Computed values

AgCuHgGeTe4 (I-4)
functional: PET-OMAD-S (machine-learned potential)
formation energy per atom: -0.06 eV per atom

Ba2HO3Ti (Immm)
functional: r²SCAN
formation energy per atom: -2.54 eV per atom

AsAuMg (P6_3/mmc)
functional: revTPSS
remark: doubtful: it includes the strain energy of another functional's geometry
formation energy per atom: -0.22 eV per atom

GeH6Sr (Fm-3m)
functional: rev-vdW-DF2
formation energy per atom: 0.09 eV per atom